Relaxed structures from a DFT study of these cases:
- Au on Si's site with added H near the interface of Si4O5N2 on Si(001)
- Au on Si's site near the interface of Si4O5N2 on Si(001)

They can include metastable forms and reference structures, such as a clean host or a free molecule. Learned potentials proposed many of the starting structures, and made any amorphous part.

A periodic cell (AuH7N22O54Si153, charge -1, net moment 1 μB), relaxed in r2SCAN:
237
Lattice="11.5491 0 0 0 11.5491 0 -0.5436 -0.5228 28.8671" pbc="T T T"
O 10.908 7.301 0.166
O 3.293 11.329 0.314
O 0.387 11.357 0.294
Si 10.292 11.424 0.498
Si 9.294 3.848 0.569
O 5.13 6.029 0.583
Si 4.558 7.542 0.647
Si 4.936 11.256 0.622
Si 2.191 3.562 0.652
Si 5.193 3.287 0.828
Si 9.463 7.455 1.007
Si 2.259 7.598 1.011
Si 1.837 11.358 1.116
Si 9.55 1.794 1.809
O 5.543 8.078 1.83
Si 5.458 5.245 2.031
Si 1.78 5.533 2.014
Si 9.54 9.588 1.96
Si 5.472 1.459 2.132
Si 1.826 1.833 2.228
Si 9.365 5.522 2.226
Si 5.52 9.668 2.284
Si 1.805 9.432 2.377
Si 7.568 1.726 3.258
Si 11.341 1.866 3.409
Si 7.372 5.617 3.407
Si 11.391 5.567 3.423
Si 7.6 9.662 3.388
Si 3.634 5.567 3.5
Si 11.325 9.466 3.514
Si 3.683 1.73 3.629
Si 3.675 9.573 3.738
Si 7.469 3.66 4.718
Si 7.478 7.618 4.7
Si 7.564 -0.056 4.816
Si 11.338 7.507 4.809
Si 11.346 11.458 4.785
Si 3.679 3.694 4.91
Si 11.36 3.712 4.854
Si 3.68 7.519 4.872
Si 3.624 11.455 5.052
Si 9.383 3.715 6.14
Si 9.386 7.541 6.13
Si 5.64 -0.112 6.224
Si 9.456 -0.092 6.192
Si 1.726 3.693 6.233
Si 5.623 3.684 6.209
Si 1.717 7.543 6.186
Si 5.622 7.565 6.183
Si 1.65 -0.103 6.256
Si 9.388 5.633 7.527
Si 1.689 9.483 7.536
Si 9.418 9.488 7.503
Si 1.701 1.796 7.613
Si 5.603 1.784 7.592
Si 9.419 1.822 7.554
Si 1.723 5.637 7.578
Si 5.626 5.635 7.551
Si 5.596 9.491 7.552
Si 3.66 1.771 8.923
Si 7.512 1.777 8.944
Si 11.323 1.813 8.935
Si 3.677 5.65 8.919
Si 7.51 5.643 8.948
Si 11.32 5.635 8.909
Si 3.628 9.508 8.874
Si 7.517 9.498 8.911
Si 11.328 9.495 8.894
Si 11.335 7.584 10.25
Si 3.638 -0.149 10.282
Si 7.491 -0.146 10.316
Si 11.322 -0.125 10.268
Si -0.191 3.715 10.298
Si 3.668 3.696 10.268
Si 7.501 3.699 10.283
Si 3.64 7.61 10.263
Si 7.497 7.592 10.285
Si 1.698 -0.131 11.621
Si 5.579 3.712 11.645
Si 9.421 3.655 11.624
Si 1.7 7.587 11.624
Si 9.434 7.614 11.626
Si 5.558 7.706 11.633
Si 5.544 -0.167 11.671
Si 9.426 -0.158 11.672
Si 1.759 3.689 11.652
Si 9.465 5.624 12.852
Si 5.516 5.731 12.865
Si 1.734 1.761 13.049
Si 5.552 1.766 13.01
Si 9.432 1.755 13.047
Si 1.748 5.632 12.973
Si 1.727 9.522 12.972
Si 9.391 9.495 13.082
Si 5.516 9.558 13.168
Si 7.501 5.779 14.06
Si -0.222 5.446 14.258
Si 3.684 5.725 14.346
Si -0.18 9.419 14.331
Si -0.195 1.698 14.434
Si 7.474 1.716 14.377
Si 3.669 1.815 14.435
Si 7.499 9.623 14.497
Au 3.561 9.376 14.554
Si 7.332 3.845 15.289
Si -0.09 7.377 15.527
H 2.269 9.136 15.508
Si 7.527 7.554 15.61
Si 3.601 3.819 15.743
Si -0.172 -0.263 15.79
Si 3.76 -0.059 15.843
Si -0.267 3.599 15.829
Si 3.783 7.446 16.023
Si 7.621 -0.029 16.051
Si 9.073 3.856 16.753
Si 5.631 4.413 16.806
Si 9.509 7.089 16.768
Si 1.754 0.2 17.018
Si 5.812 6.748 16.992
Si 1.704 6.834 16.969
H 1.632 1.694 17.061
Si 1.688 4.35 17.079
Si 5.588 -0.037 17.319
N 9.304 5.428 17.414
Si 9.694 -0.051 17.462
O 8.321 2.767 17.808
O 5.375 10.111 18.225
O 1.346 7.804 18.265
O 6.04 3.929 18.364
N 9.783 7.63 18.421
O 10.257 1.105 18.53
N 5.682 1.327 18.472
O 9.48 10.233 18.469
Si 6.919 2.59 18.63
O 1.986 3.684 18.565
O 6.314 6.92 18.55
Si 9.717 6.003 18.948
Si 1.852 -0.061 19.356
Si 9.396 8.933 19.423
O 11.146 5.438 19.473
N 3.567 -0.113 19.636
O 3.416 8.659 19.568
Si 4.433 9.93 19.555
Si 1.808 8.362 19.7
Si 4.554 1.306 19.811
Si 7.163 7.046 19.913
Si 10.874 1.312 20.032
N 1.052 1.474 19.972
Si 1.93 3.022 20.043
N 7.812 8.655 20.026
O 7.42 2.321 20.141
N 8.511 5.913 20.14
N 1.191 9.982 20.062
N 3.493 2.513 20.59
O 1.369 7.094 20.714
O 7.564 -0.312 20.822
Si 0.459 5.692 20.829
O 10.377 9.019 20.773
O 5.415 9.688 20.822
O 10.603 -0.011 20.917
O 10.153 2.495 20.892
O 1.336 4.284 20.99
H 6.179 6.829 20.975
Si 7.02 9.733 21.073
Si -0.099 10.191 21.181
Si 7.056 1.175 21.253
N 5.377 1.148 21.373
Si 9.03 5.631 21.741
N 10.761 5.855 22.045
H 2.91 0.512 22.109
Si 3.885 1.605 22.087
O 8.635 4.145 22.242
Si 9.264 2.66 22.261
O 8.014 1.636 22.475
O 8.115 6.678 22.581
O 7.321 9.259 22.611
O 0.538 10.377 22.678
Si 7.236 7.806 23.321
O 5.647 7.416 23.374
O 10.198 2.441 23.556
O 3.943 2.054 23.659
H 1.284 4.752 23.736
Si 10.965 6.158 23.727
O 10.798 7.745 24.074
Si 1.009 10.892 24.166
H 7.079 4.38 24.341
N 0.867 5.464 24.321
O 3.228 8.087 24.338
O 2.517 -0.069 24.381
O 9.658 5.531 24.481
O 0.062 0.556 24.65
Si 4.709 7.51 24.689
Si 3.58 1.044 24.922
Si 10.491 1.674 24.941
N 7.837 7.748 24.928
N 0.878 9.484 25.128
N 7.112 4.951 25.174
Si 8.387 6.086 25.325
Si 10.904 8.757 25.343
O 4.916 0.277 25.424
O 4.6 6.026 25.377
O 9.788 9.92 25.43
Si 2.197 8.504 25.543
O 9.206 0.928 25.593
N 5.377 8.622 25.82
O 10.991 2.796 25.979
Si 1.351 5.554 25.974
Si 7.058 8.834 26.035
N 7.27 10.557 26.022
O 3.028 1.952 26.143
Si 5.734 5.145 26.17
O 1.815 7.082 26.226
Si 8.898 11.023 26.237
O 2.478 4.474 26.401
O 2.96 9.39 26.648
Si 5.931 -0.077 26.657
O 10.878 7.92 26.722
N 5.096 3.673 26.794
Si 3.401 3.289 27.019
N 0.004 5.263 27.014
N 8.867 6.159 26.952
Si 4.452 9.107 27.17
O 6.491 1.3 27.305
Si -0.398 3.623 27.351
O 6.291 6.037 27.419
Si 10.456 6.517 27.43
O 7.449 8.386 27.555
O 9.221 11.022 27.83
Si 6.078 2.755 27.931
N 5.097 10.543 27.881
Si 7.622 6.801 27.953
O 0.725 2.833 28.192
O 4.366 7.89 28.212
O 9.892 3.604 28.33
O 7.433 3.453 28.468
H 1.198 7.326 28.524
N 3.188 2.99 28.732

A periodic cell (AuH7N22O54Si153, charge +1, net moment 1 μB), relaxed in r2SCAN:
237
Lattice="11.5491 0 0 0 11.5491 0 -0.5436 -0.5228 28.8671" pbc="T T T"
O 10.906 7.291 0.165
O 0.388 11.344 0.292
O 3.297 11.321 0.318
Si 10.293 11.417 0.482
Si 9.289 3.843 0.561
O 5.144 6.019 0.585
Si 4.564 7.529 0.643
Si 4.939 11.247 0.616
Si 2.189 3.555 0.653
Si 5.193 3.279 0.822
Si 9.458 7.444 0.996
Si 2.263 7.582 0.999
Si 1.838 11.345 1.109
Si 9.549 1.784 1.796
O 5.536 8.062 1.841
Si 9.538 9.577 1.943
Si 5.463 5.231 2.029
Si 1.779 5.523 2.013
Si 5.475 1.449 2.126
Si 1.825 1.82 2.224
Si 9.364 5.512 2.22
Si 5.52 9.656 2.278
Si 1.807 9.414 2.365
Si 7.572 1.709 3.244
Si 11.337 1.85 3.396
Si 7.377 5.599 3.405
Si 11.388 5.553 3.413
Si 7.604 9.645 3.373
Si 3.635 5.553 3.492
Si 11.323 9.449 3.495
Si 3.684 1.714 3.618
Si 3.673 9.558 3.729
Si 7.478 3.636 4.709
Si 7.483 7.603 4.688
Si 7.567 -0.075 4.801
Si 11.358 3.696 4.841
Si 11.339 7.492 4.794
Si 11.346 11.439 4.767
Si 3.681 3.676 4.899
Si 3.682 7.503 4.86
Si 3.624 11.438 5.041
Si 9.389 3.689 6.135
Si 9.39 7.521 6.116
Si 1.724 3.672 6.214
Si 5.629 3.66 6.192
Si 1.717 7.523 6.168
Si 5.626 7.545 6.167
Si 1.647 11.427 6.237
Si 5.644 11.417 6.204
Si 9.457 11.433 6.175
Si 9.436 1.785 7.546
Si 5.633 5.611 7.529
Si 9.393 5.612 7.512
Si 1.688 9.464 7.514
Si 5.601 9.47 7.529
Si 9.426 9.465 7.487
Si 1.7 1.774 7.592
Si 5.61 1.758 7.572
Si 1.723 5.614 7.554
Si 3.631 9.483 8.842
Si 3.66 1.756 8.89
Si 7.52 1.765 8.921
Si 11.339 1.774 8.936
Si 3.681 5.608 8.883
Si 7.513 5.619 8.931
Si 11.323 5.597 8.891
Si 7.519 9.479 8.892
Si 11.334 9.469 8.882
Si 3.637 -0.17 10.238
Si 3.672 3.666 10.249
Si 11.324 7.55 10.221
Si 3.632 7.571 10.207
Si 7.53 -0.164 10.284
Si 11.345 -0.172 10.279
Si -0.187 3.678 10.286
Si 7.516 3.677 10.266
Si 7.513 7.574 10.263
Si 1.741 -0.186 11.639
Si 5.548 -0.12 11.604
Si 1.762 3.626 11.629
Si 9.429 3.637 11.614
Si 5.589 3.696 11.613
Si 1.698 7.481 11.575
Si 5.535 7.644 11.584
Si 9.437 7.587 11.622
Si 9.44 -0.159 11.677
Si 9.468 5.601 12.849
Si 5.526 5.694 12.853
Si 1.773 9.382 12.924
Si 5.587 1.769 12.999
Si 1.737 5.554 12.956
Si 5.599 9.558 12.993
Si 1.745 1.715 13.055
Si 9.448 1.755 13.056
Si 9.426 9.482 13.055
Si 7.503 5.777 14.052
Si -0.224 5.415 14.256
Si 3.675 5.654 14.305
Si -0.178 1.687 14.447
Si 7.487 1.738 14.386
Si 3.697 1.822 14.405
Si -0.134 9.384 14.383
Au 3.58 9.465 14.48
Si 7.492 9.64 14.524
Si 7.33 3.866 15.311
Si -0.132 7.342 15.531
Si 7.502 7.558 15.592
Si -0.15 -0.272 15.799
Si -0.275 3.589 15.85
Si 3.609 3.799 15.758
H 4.559 10.178 15.773
Si 3.688 7.391 15.913
Si 3.837 0.08 15.973
Si 7.634 0.015 16.069
Si 9.067 3.868 16.782
Si 5.622 4.444 16.829
Si 9.471 7.101 16.778
H 1.772 1.619 17.008
Si 5.768 6.808 16.974
Si 1.647 6.851 16.969
Si 1.762 0.114 17.062
Si 1.691 4.338 17.087
Si 5.652 0.061 17.428
N 9.293 5.446 17.414
Si 9.716 -0.04 17.479
O 8.323 2.8 17.854
O 1.369 7.846 18.25
O 5.404 10.176 18.254
O 6.054 3.998 18.383
N 9.765 7.654 18.411
O 10.283 1.124 18.52
O 6.296 6.993 18.516
O 9.469 10.251 18.469
N 5.71 1.403 18.551
O 2.001 3.676 18.561
Si 6.934 2.667 18.705
Si 9.708 6.027 18.953
Si 1.87 -0.047 19.41
Si 9.387 8.95 19.432
O 11.147 5.473 19.457
O 3.431 8.696 19.546
Si 4.448 9.966 19.581
N 3.585 -0.073 19.653
Si 1.825 8.383 19.704
Si 4.562 1.351 19.875
Si 7.144 7.079 19.905
Si 10.881 1.324 20.042
N 1.062 1.485 19.972
N 7.801 8.686 20.029
Si 1.935 3.041 20.061
N 8.492 5.937 20.128
N 1.206 9.996 20.082
O 7.42 2.395 20.213
N 3.492 2.548 20.626
O 1.379 7.11 20.693
O 7.551 -0.271 20.827
Si 0.452 5.717 20.827
O 10.384 9.026 20.762
O 5.418 9.715 20.846
O 10.605 -0.01 20.9
O 10.158 2.503 20.892
H 6.142 6.845 20.943
O 1.324 4.305 20.974
Si 7.026 9.767 21.095
Si -0.098 10.197 21.197
Si 7.06 1.213 21.301
N 5.379 1.187 21.426
Si 9.02 5.655 21.739
N 10.754 5.882 22.031
H 2.906 0.545 22.127
Si 3.88 1.64 22.138
O 8.641 4.162 22.227
Si 9.28 2.682 22.275
O 8.038 1.649 22.51
O 8.098 6.706 22.555
O 7.335 9.286 22.622
O 0.534 10.387 22.685
Si 7.234 7.825 23.327
O 5.645 7.443 23.364
O 10.226 2.468 23.556
O 3.928 2.079 23.703
Si 10.962 6.167 23.725
H 1.223 4.697 23.758
O 10.802 7.751 24.073
Si 1.008 10.897 24.181
H 7.074 4.375 24.335
N 0.861 5.463 24.311
O 3.226 8.097 24.335
O 2.518 -0.067 24.385
O 9.643 5.539 24.454
O 0.063 0.564 24.649
Si 4.706 7.517 24.683
Si 10.493 1.682 24.942
N 7.837 7.75 24.927
Si 3.571 1.042 24.951
N 0.877 9.488 25.134
N 7.106 4.951 25.165
Si 8.381 6.084 25.319
Si 10.902 8.761 25.346
O 4.913 0.276 25.431
O 4.597 6.029 25.362
O 9.788 9.925 25.422
Si 2.196 8.505 25.544
O 9.201 0.935 25.575
N 5.378 8.62 25.822
O 10.991 2.797 25.985
Si 1.347 5.552 25.967
Si 7.059 8.834 26.039
N 7.271 10.556 26.021
O 3.016 1.937 26.176
Si 5.726 5.144 26.159
O 1.807 7.08 26.216
Si 8.898 11.03 26.224
O 2.473 4.469 26.395
Si 5.934 -0.079 26.658
O 10.871 7.921 26.724
O 2.958 9.382 26.657
N 5.089 3.672 26.791
N 8.865 6.152 26.945
Si 3.395 3.29 27.023
N 0.004 5.263 27.014
Si 4.453 9.101 27.171
O 6.494 1.299 27.307
Si -0.398 3.625 27.354
O 6.284 6.036 27.41
Si 10.453 6.515 27.426
O 7.451 8.383 27.557
O 9.227 11.031 27.818
Si 6.075 2.755 27.921
Si 7.617 6.793 27.943
N 5.1 10.537 27.883
O 0.719 2.831 28.199
O 4.374 7.889 28.221
O 9.891 3.606 28.334
O 7.426 3.455 28.469
H 1.197 7.307 28.514
N 3.185 2.994 28.74

A periodic cell (AuH7N22O54Si153), relaxed in r2SCAN:
237
Lattice="11.5491 0 0 0 11.5491 0 -0.5436 -0.5228 28.8671" pbc="T T T"
O 10.909 7.291 0.16
O 0.392 11.35 0.289
O 3.3 11.325 0.314
Si 10.298 11.419 0.486
Si 9.293 3.842 0.56
O 5.146 6.022 0.584
Si 4.568 7.533 0.644
Si 4.942 11.25 0.618
Si 2.191 3.56 0.656
Si 5.194 3.282 0.825
Si 9.463 7.448 0.997
Si 2.268 7.59 1.001
Si 1.842 11.351 1.11
Si 9.554 1.787 1.798
O 5.545 8.069 1.835
Si 9.545 9.581 1.947
Si 5.468 5.237 2.03
Si 1.786 5.53 2.011
Si 5.479 1.452 2.128
Si 1.83 1.825 2.226
Si 9.371 5.515 2.217
Si 5.526 9.661 2.28
Si 1.812 9.422 2.367
Si 7.577 1.715 3.248
Si 11.343 1.858 3.399
Si 7.384 5.604 3.405
Si 11.397 5.563 3.41
Si 7.61 9.651 3.378
Si 3.642 5.56 3.494
Si 11.331 9.456 3.5
Si 3.689 1.72 3.622
Si 3.68 9.564 3.731
Si 7.487 3.645 4.713
Si 7.491 7.607 4.692
Si 7.574 -0.068 4.806
Si 11.369 3.709 4.838
Si 11.346 7.499 4.797
Si 11.352 11.448 4.771
Si 3.689 3.685 4.901
Si 3.689 7.51 4.864
Si 3.631 11.445 5.045
Si 9.404 3.706 6.134
Si 9.399 7.529 6.121
Si 1.654 -0.114 6.244
Si 9.466 -0.106 6.181
Si 1.732 3.683 6.216
Si 5.638 3.669 6.195
Si 1.724 7.531 6.173
Si 5.633 7.551 6.171
Si 5.65 11.424 6.21
Si 9.455 1.807 7.542
Si 5.641 5.619 7.536
Si 9.4 5.624 7.523
Si 1.695 9.471 7.52
Si 5.609 9.476 7.536
Si 9.434 9.473 7.494
Si 1.708 1.787 7.595
Si 5.621 1.769 7.576
Si 1.729 5.623 7.561
Si 3.638 9.492 8.85
Si 3.668 1.767 8.892
Si 7.543 1.789 8.911
Si 11.351 1.778 8.945
Si 3.687 5.619 8.891
Si 7.519 5.638 8.943
Si 11.333 5.607 8.903
Si 7.529 9.488 8.895
Si 11.343 9.473 8.891
Si 3.652 -0.154 10.238
Si 3.639 7.58 10.22
Si 11.332 7.557 10.238
Si -0.181 -0.169 10.291
Si 7.558 -0.134 10.262
Si -0.181 3.685 10.295
Si 3.676 3.677 10.255
Si 7.516 3.694 10.273
Si 7.502 7.591 10.284
Si 5.594 -0.079 11.56
Si 1.768 3.627 11.641
Si 9.43 3.639 11.62
Si 5.589 3.732 11.626
Si 1.708 7.485 11.593
Si 9.438 7.59 11.629
Si 5.531 7.692 11.61
Si 1.766 -0.207 11.651
Si 9.455 -0.167 11.673
Si 9.457 5.602 12.859
Si 5.499 5.731 12.876
Si 5.591 1.789 12.986
Si 1.742 5.552 12.973
Si 1.825 9.377 12.959
Si 5.549 9.655 12.984
Si 1.756 1.705 13.056
Si 9.451 1.746 13.053
Si 9.434 9.479 13.07
Si 7.489 5.782 14.061
Si -0.23 5.402 14.259
Si -0.176 1.667 14.442
Si 7.489 1.736 14.38
Si 3.709 1.82 14.408
Si 3.658 5.668 14.354
Si -0.111 9.361 14.377
Au 3.639 9.404 14.519
Si 7.479 9.641 14.499
Si 7.312 3.86 15.311
Si -0.14 7.322 15.544
Si 7.459 7.564 15.604
Si -0.284 3.562 15.845
Si 3.596 3.785 15.762
H 4.609 10.126 15.792
Si -0.138 11.254 15.795
Si 3.862 0.047 15.93
Si 3.606 7.424 15.956
Si 7.638 0.003 16.058
Si 9.056 3.855 16.771
Si 5.606 4.434 16.831
Si 9.445 7.092 16.766
Si 1.792 0.081 17.038
H 1.806 1.586 17.005
Si 1.622 6.781 16.996
Si 5.709 6.794 16.977
Si 1.665 4.308 17.09
Si 5.652 0.048 17.413
N 9.283 5.433 17.409
Si 9.718 -0.058 17.466
O 8.318 2.787 17.851
O 1.337 7.79 18.276
O 5.404 10.166 18.253
O 6.047 3.985 18.389
N 9.753 7.641 18.404
O 10.278 1.106 18.517
N 5.705 1.385 18.549
O 6.275 6.973 18.518
O 9.465 10.24 18.469
O 1.987 3.637 18.564
Si 6.927 2.654 18.697
Si 9.702 6.015 18.942
Si 1.866 -0.072 19.392
Si 9.38 8.936 19.423
O 11.137 5.46 19.461
O 3.421 8.678 19.541
Si 4.442 9.948 19.571
N 3.579 -0.093 19.656
Si 1.816 8.356 19.705
Si 4.556 1.331 19.868
Si 7.134 7.063 19.892
Si 10.877 1.301 20.035
N 1.057 1.455 19.973
N 7.794 8.67 20.022
Si 1.924 3.014 20.059
N 8.487 5.926 20.124
N 1.199 9.974 20.076
O 7.417 2.378 20.207
N 3.484 2.526 20.627
O 1.379 7.089 20.716
O 7.544 -0.288 20.824
Si 0.447 5.698 20.826
O 10.376 9.008 20.759
O 5.41 9.694 20.841
O 10.596 -0.028 20.903
O 10.159 2.483 20.892
H 6.148 6.832 20.947
O 1.314 4.28 20.977
Si 7.017 9.749 21.084
Si -0.103 10.178 21.188
Si 7.056 1.197 21.292
N 5.375 1.171 21.423
Si 9.014 5.64 21.73
N 10.748 5.866 22.032
H 2.907 0.522 22.132
Si 3.875 1.621 22.132
O 8.637 4.147 22.224
Si 9.274 2.667 22.267
O 8.034 1.632 22.503
O 8.097 6.685 22.563
O 7.33 9.271 22.615
O 0.532 10.371 22.679
Si 7.232 7.813 23.321
O 5.642 7.43 23.365
O 10.215 2.462 23.556
O 3.922 2.07 23.697
H 1.241 4.713 23.743
Si 10.956 6.159 23.72
O 10.795 7.745 24.068
Si 1.006 10.886 24.17
H 7.072 4.375 24.335
N 0.858 5.46 24.309
O 3.225 8.091 24.334
O 2.514 -0.075 24.389
O 9.645 5.531 24.464
O 0.058 0.553 24.636
Si 4.706 7.513 24.684
Si 3.569 1.036 24.947
Si 10.494 1.675 24.938
N 7.835 7.745 24.924
N 0.875 9.48 25.13
N 7.105 4.948 25.167
Si 8.38 6.081 25.319
Si 10.9 8.754 25.34
O 4.913 0.272 25.428
O 4.596 6.027 25.367
O 9.787 9.919 25.422
Si 2.195 8.499 25.543
O 9.206 0.93 25.581
N 5.377 8.621 25.818
O 11.006 2.786 25.981
Si 1.346 5.547 25.964
Si 7.058 8.832 26.034
N 7.271 10.555 26.019
O 3.018 1.934 26.174
Si 5.726 5.143 26.162
O 1.81 7.074 26.216
Si 8.899 11.024 26.227
O 2.472 4.464 26.39
Si 5.934 -0.08 26.656
O 10.873 7.913 26.717
O 2.958 9.379 26.654
N 5.09 3.671 26.791
N 8.864 6.151 26.945
Si 3.396 3.287 27.023
N 0.002 5.257 27.009
Si 4.453 9.102 27.169
O 6.492 1.299 27.303
Si -0.396 3.618 27.349
O 6.287 6.035 27.411
Si 10.453 6.51 27.423
O 7.451 8.383 27.552
O 9.228 11.024 27.82
Si 6.075 2.754 27.924
Si 7.619 6.795 27.945
N 5.1 10.538 27.88
O 0.721 2.832 28.202
O 4.377 7.888 28.215
O 9.886 3.595 28.318
O 7.426 3.454 28.469
H 1.203 7.314 28.515
N 3.187 2.995 28.738

A periodic cell (AuH7N22O54Si153, charge -2), relaxed in r2SCAN:
237
Lattice="11.5491 0 0 0 11.5491 0 -0.5436 -0.5228 28.8671" pbc="T T T"
O 10.906 7.288 0.156
O 0.394 11.346 0.291
O 3.301 11.316 0.316
Si 10.299 11.412 0.501
Si 9.295 3.836 0.567
O 5.144 6.021 0.586
Si 4.569 7.532 0.649
Si 4.944 11.248 0.627
Si 2.191 3.558 0.657
Si 5.191 3.281 0.829
Si 9.464 7.445 1.004
Si 2.272 7.586 1.015
Si 1.844 11.347 1.117
Si 9.561 1.783 1.81
O 5.563 8.072 1.822
Si 5.47 5.235 2.036
Si 1.793 5.524 2.02
Si 9.552 9.576 1.964
Si 5.485 1.452 2.132
Si 1.839 1.821 2.228
Si 9.377 5.511 2.224
Si 5.536 9.659 2.287
Si 1.818 9.421 2.378
Si 7.583 1.714 3.264
Si 11.357 1.85 3.408
Si 7.389 5.6 3.416
Si 11.405 5.556 3.422
Si 7.616 9.647 3.395
Si 3.649 5.555 3.506
Si 11.34 9.45 3.517
Si 3.696 1.716 3.631
Si 3.69 9.559 3.74
Si 7.499 3.644 4.734
Si 7.499 7.602 4.71
Si 7.585 -0.071 4.824
Si 11.39 3.698 4.847
Si 11.358 7.492 4.814
Si 11.366 11.443 4.787
Si 3.703 3.679 4.915
Si 3.7 7.506 4.877
Si 3.644 11.44 5.055
Si 9.43 3.697 6.144
Si 9.412 7.526 6.139
Si 9.482 -0.109 6.197
Si 1.75 3.677 6.236
Si 5.647 3.666 6.218
Si 1.737 7.528 6.192
Si 5.642 7.549 6.191
Si 5.659 11.42 6.23
Si 1.671 11.429 6.262
Si 9.434 5.613 7.53
Si 1.714 9.467 7.546
Si 9.451 9.473 7.514
Si 1.73 1.78 7.618
Si 5.631 1.764 7.601
Si 9.47 1.803 7.56
Si 1.753 5.62 7.583
Si 5.654 5.618 7.559
Si 5.619 9.474 7.561
Si 3.683 1.748 8.933
Si 7.558 1.768 8.931
Si 3.702 5.633 8.928
Si 7.555 5.614 8.936
Si 11.361 5.629 8.93
Si 3.653 9.49 8.887
Si 7.546 9.482 8.912
Si 11.362 9.477 8.916
Si 11.369 1.777 8.964
Si -0.155 -0.163 10.32
Si 3.664 -0.168 10.3
Si 7.543 -0.146 10.296
Si -0.172 3.695 10.302
Si 3.683 3.675 10.274
Si 7.516 3.68 10.284
Si -0.151 7.576 10.288
Si 3.671 7.589 10.276
Si 7.552 7.557 10.263
Si 5.601 -0.164 11.634
Si 9.434 3.638 11.625
Si 9.474 7.599 11.63
Si 5.622 7.669 11.594
Si 1.768 -0.205 11.714
Si 9.465 -0.176 11.675
Si 1.767 3.661 11.655
Si 5.592 3.692 11.654
Si 1.757 7.596 11.692
Si 9.47 5.608 12.855
Si 5.514 5.715 12.866
Si 5.541 1.744 13.02
Si 9.435 1.74 13.048
Si 1.761 5.598 12.978
Si 5.625 9.533 13.042
Si 1.746 1.745 13.064
Si 9.486 9.481 13.09
Si 1.916 9.47 13.158
Si 7.499 5.763 14.059
Si -0.22 5.43 14.258
Si -0.2 1.684 14.437
Si 7.468 1.705 14.371
Si 3.678 5.691 14.361
Si -0.099 9.405 14.372
Si 7.552 9.608 14.443
Si 3.656 1.843 14.467
Au 3.813 9.474 14.627
Si 7.309 3.831 15.29
Si -0.132 7.357 15.538
Si 7.472 7.553 15.593
H 5.061 9.429 15.643
Si 3.583 3.815 15.747
Si -0.2 -0.268 15.811
Si -0.283 3.586 15.833
Si 3.659 -0.002 15.854
Si 3.665 7.448 15.927
Si 7.565 -0.042 16.036
Si 9.049 3.843 16.752
Si 5.607 4.417 16.807
Si 9.451 7.081 16.751
Si 1.69 0.277 17.043
Si 1.658 6.825 16.961
Si 5.711 6.756 16.951
H 1.448 1.752 17.131
Si 1.664 4.353 17.08
Si 5.498 0.012 17.298
N 9.268 5.42 17.407
Si 9.643 -0.047 17.458
O 8.298 2.764 17.822
O 5.332 10.153 18.225
O 1.317 7.804 18.264
O 6.031 3.952 18.372
N 9.739 7.63 18.408
O 10.218 1.099 18.541
N 5.654 1.347 18.493
O 6.259 6.946 18.512
O 9.44 10.237 18.471
Si 6.892 2.603 18.64
O 1.961 3.696 18.578
Si 9.681 6.004 18.933
Si 1.816 -0.042 19.357
Si 9.358 8.931 19.411
O 11.108 5.444 19.471
Si 4.398 9.95 19.549
O 3.384 8.675 19.572
N 3.528 -0.096 19.658
Si 1.777 8.372 19.689
Si 4.524 1.32 19.817
Si 7.112 7.05 19.873
Si 10.84 1.314 20.037
N 1.016 1.49 19.999
N 7.772 8.655 20.017
Si 1.896 3.034 20.052
N 8.469 5.918 20.125
N 1.157 9.99 20.058
O 7.391 2.337 20.158
N 3.46 2.528 20.606
O 1.335 7.107 20.715
O 7.532 -0.305 20.829
Si 0.427 5.705 20.819
O 10.339 9.02 20.765
O 5.381 9.697 20.819
O 10.573 -0.006 20.933
O 10.116 2.496 20.899
H 6.139 6.824 20.946
O 1.304 4.301 20.999
Si 6.985 9.737 21.061
Si -0.132 10.189 21.172
Si 7.023 1.183 21.256
N 5.345 1.157 21.387
Si 8.995 5.636 21.722
N 10.726 5.863 22.035
H 2.872 0.527 22.123
Si 3.852 1.615 22.091
O 8.605 4.153 22.243
Si 9.227 2.665 22.262
O 7.979 1.64 22.486
O 8.088 6.676 22.58
O 7.29 9.262 22.604
O 0.512 10.36 22.676
Si 7.214 7.809 23.311
O 5.626 7.412 23.373
O 10.161 2.448 23.563
O 3.917 2.057 23.67
H 1.292 4.786 23.702
Si 10.941 6.156 23.714
O 10.777 7.743 24.069
Si 0.991 10.884 24.154
H 7.061 4.39 24.329
N 0.846 5.462 24.309
O 3.213 8.086 24.339
O 2.498 -0.076 24.387
O 9.644 5.529 24.482
O 0.042 0.551 24.631
Si 4.695 7.509 24.689
Si 3.563 1.038 24.923
Si 10.476 1.67 24.935
N 7.819 7.749 24.92
N 0.864 9.48 25.127
N 7.097 4.952 25.169
Si 8.371 6.089 25.317
Si 10.891 8.752 25.337
O 4.901 0.269 25.423
O 4.586 6.027 25.382
O 9.776 9.915 25.431
Si 2.182 8.5 25.544
O 9.198 0.925 25.604
N 5.364 8.622 25.819
O 10.997 2.781 25.977
Si 1.338 5.546 25.96
Si 7.046 8.832 26.032
N 7.261 10.555 26.023
O 3.018 1.941 26.154
Si 5.723 5.143 26.169
O 1.804 7.073 26.221
Si 8.89 11.018 26.242
O 2.467 4.466 26.39
Si 5.92 -0.081 26.653
O 10.869 7.912 26.716
O 2.946 9.38 26.653
N 5.087 3.671 26.793
N 8.855 6.158 26.944
Si 3.393 3.285 27.019
N -0.007 5.254 27.002
Si 4.441 9.102 27.172
O 6.479 1.298 27.299
Si -0.401 3.614 27.346
O 6.284 6.033 27.418
Si 10.447 6.508 27.421
O 7.439 8.383 27.551
O 9.22 11.008 27.833
Si 6.07 2.752 27.93
N 5.091 10.537 27.879
Si 7.616 6.798 27.952
O 0.721 2.835 28.197
O 4.363 7.882 28.211
O 9.882 3.592 28.315
O 7.428 3.443 28.47
H 1.208 7.306 28.526
N 3.185 2.99 28.732
